- InGa₃As₄ (indium gallium arsenide) in Cm, no. 8, (010) facet, 8.2 Å thick layer: PBEsol surface formation energy 0.53 J/m²
- intermetallic Li₄Mg in C2/m, no. 12, (100) facet, 6.8 Å thick layer: PBEsol DOS within ~0.2 eV of EF 0.568 states/eV per atom
- ZrTi2C in P63/mmc: PW91 DOS within ~0.2 eV of EF 0.652 states/eV per atom
- SnSiGe₄N₈ in Pm, no. 6: PBEsol mass per unit volume 5.180 g/cm^3, avg. NN distance rNN 1.824 angstrom, unit cell dimension a 7.977 angstrom, lattice parameter b 3.106 angstrom, cell length c 8.101 angstrom, β (conventional cell) 118.7 degrees
- Tl₁₂SeI₁₁ in Imm2, no. 44: rVV10 calculated maximum gap around the Fermi energy 1.531 eV, calculated HOMO-LUMO gap 0.000 eV
- intermetallic Co₃Ir in P6₃/mmc, no. 194, (0001) facet, 4.1 Å thick layer: PBE surface formation energy 2.06 J/m²
- TaMoCo6 in P4/mmm, Nb substituting for Mo, 1 in 4: PET-OMat-S (machine-learned potential) ΔE_sub -0.53 eV
- LiCu₂VS₄ (lithium copper vanadium sulfide) in P4̄2m, no. 111: BLYP electron effective mass m* 3.39 m_e
- PtVSi (platinum vanadium silicide) in P6₃/mmc, no. 194: MACE-MPA-0 (machine-learned potential) enthalpy of formation -0.56 eV per atom
- orthorhombic tridymite (SiO₂) in C222₁, no. 20, (110) facet, 4.4 Å thick layer: PBE+D3 CBM depth below vacuum 2.84 eV [experiment: SiO2 (amorphous): electron affinity = 0.9 eV (300 K, approximate)]
- scheelite CaWO₄, (001) facet, 5.8 Å thick layer: HSE06@PBE calculated band gap 6.11 eV
- monoclinic Nb₆C₅, (110) facet, 9.0 Å thick layer: PBEsol surface formation energy 3.07 J/m²
- Zn₅S₄Se in I4̄, no. 82, Al_Zn (next to 4 S), 1 of 15 replaced: r2SCAN calculated maximum gap around the Fermi energy 2.325 eV, calculated HOMO-LUMO gap 0.000 eV
- HAlO₂, free-standing 2D crystal: WC CBM depth below vacuum 1.08 eV
- GaAlNAs in P3m1, no. 156, (112̄0) facet, 9.0 Å thick layer: PBE valence band maximum below the vacuum level 4.77 eV
- NbZrN₂ (niobium zirconium nitride) in P6̄m2, no. 187, (112̄0) facet, 9.1 Å thick layer: r2SCAN (remark: doubtful: it includes the strain energy of another functional's geometry) surface formation energy 2.50 J/m²
- Zr₂TiN₃ (zirconium titanium nitride) in I4/mmm, no. 139, (110) facet, 6.8 Å thick layer: r2SCAN E_vac − EF 2.30 eV
- intermetallic Fe₆PtPd in P4/mmm, no. 123, Pb_Pt, 1 of 4 replaced: r2SCAN (remark: doubtful) net spin magnetic moment per cell 72.48 Bohr magnetons
- Al₃GaO₆ (aluminum gallium oxide) in R3, no. 146: SevenNet-l3i5 (machine-learned potential) V/N 9.1 Å³ per atom
- RbO₃Br in R3m, no. 160, (112̄0) facet, 6.1 Å thick layer: r2SCAN surface formation energy 0.21 J/m²
- Si₆C₃SnGe₂ in Cm, no. 8, (010) facet, 10.8 Å thick layer: PBE E_vac − EF 4.77 eV
- LuCuS₂ (lutetium copper sulfide) in P3m1, no. 156, (112̄0) facet, 5.7 Å thick layer: PBE (remark: doubtful: it includes the strain energy of another functional's geometry) surface formation energy 0.81 J/m²
- Al2GaP2As in P3m1, (11-20) surface, 7.8 Å film: PET-OMat-S+D3(BJ) (machine-learned potential) surface formation energy 1.02 J/m²
- AuInO₂ (gold indium oxide) in R3̄m, no. 166, neutral v_O, supercell size: 28 atoms, reference: pure elements: MACE-MPA-0 (machine-learned potential) formation enthalpy 2.90 eV
- intermetallic PtPdMg₂ in C2/m, no. 12, (010) facet, 6.0 Å thick layer: r2SCAN E_vac − EF 3.85 eV
- Bi₂Sb₂Se₃Te₃ in Pm, no. 6, free-standing 2D crystal, 1L nanosheet: HSE06+D3(BJ) (remark: doubtful) valence band maximum below the vacuum level 5.45 eV
- Fe3Si in Fm-3m, (110) surface, 3.9 Å film: WC DOS within ~0.2 eV of EF 1.088 states/eV per atom, spin polarization P close to the Fermi level -51.91 %, largest local magnetic moment (spin contribution) 2.718 Bohr magnetons
- HfSiC₂ in P3m1, no. 156, Al_Si (site 2 of 2), 1 of 8 replaced: PBEsol (remark: doubtful: it includes the strain energy of another functional's geometry) ΔE_sub 1.13 eV
- α-PbO in P4/nmm, no. 129, free-standing 2D crystal, 2L: rev-vdW-DF2 cleaving energy 0.29 J/m²
- InP, (110) film, about 8 Å thick: PBE DOS within ~0.2 eV of EF 0.332 states/eV per atom
- Li₁₆Nb₂N₈O in R3̄, no. 148, neutral v_Li (next to 5 Li, 3 N and 1 O), supercell size: 27 atoms, reference: pure elements: PBE formation enthalpy 2.40 eV
- RhAl3 in P4/mmm, (110) surface, 10.1 Å film: PBE avg. NN distance rNN 2.629 angstrom, film thickness measured between the outermost atomic centers 8.224 angstrom, minimum interatomic distance 2.540 angstrom